Calculated properties

Cs₂RbI₃ (I4/mmm), uniaxial [001] strain of +3% | PBEsol | volume: 54.9 Å³ per atom
Pb₂RuTiO₆ (I4/m), fixed Pb₂RuSnO₆ cell | r²SCAN | calculated band gap: 0.00 eV
Ga₆AlP₂As₅ (R3m), uniaxial [0001] strain of -1% | PBEsol | calculated band gap: 0.79 eV
LiLaTi₂O₆ (I-42m), pressurized to 4.5 GPa | PBE | change in volume: -2.673 %
ZrSe₂, 2D sheet | PBE+rVV10L | electron affinity: 5.15 eV
TiWO5 (Pmn21), at 15 GPa | r²SCAN | volume: 12.2 Å³ per atom
ZrRuBi (P-62m) | PET-OMat-S (machine-learned potential) (remark: without LO-TO splitting) | top optical phonon: 210 cm⁻¹
ZrCoH₃ (Cmcm) | optB86b-vdW | density of states within about 0.2 eV of the Fermi level: 0.426 states/eV per atom | spin polarisation near the Fermi level: 3.25 % | largest spin moment on one atom: 0.516 μB
FeAlO3 (R32), at 4 GPa | r2SCAN+rVV10 | largest spin moment on one atom: 3.743 μB
ScIn₂N₃ (Cmc2₁), uniaxial [001] strain of +1% | r²SCAN | energy relative to the unstrained cell: 0.548 meV/atom | uniaxial stress, positive in tension: 1.274 GPa
Ca₂In₂O₅ (Ima2) | PBE | calculated band gap: 1.00 eV
Si₃GeSn₂ (Imm2), under uniaxial strain of +3% in the [010] direction, other dimensions fixed | r2SCAN+rVV10 | density of states within about 0.2 eV of the Fermi level: 0.079 states/eV per atom
GaAl₂N₃ (P3m1) | PBE | elastic constant C33: 407.9 GPa | elastic constant C44: 97.64 GPa
KFe₂S₆ (Fd-3m), pressurized to 8 GPa | PBEsol (remark: not the ground state) | density of states within about 0.4 eV of the Fermi level: 0.769 states/eV per atom | spin polarisation near the Fermi level: -26.25 % | largest spin moment on one atom: 1.311 μB
CaZnO2 (P3m1), -2% biaxial strain in the (0001) plane | PBEsol | volume: 11.2 Å³ per atom
Co₂Ni₃Si₁₀ (I4/mmm) | PBEsol | density of states within about 0.4 eV of the Fermi level: 0.206 states/eV per atom